## Cd₂ZnSeSTe in Cm
mBEEF results
remark: doubtful: it includes the strain energy of another functional's geometry
enthalpy of mixing ΔH_mix from the P3m1 end members Cd₂ZnS₂Te and Cd₂ZnSe₂Te: 1.155 meV per atom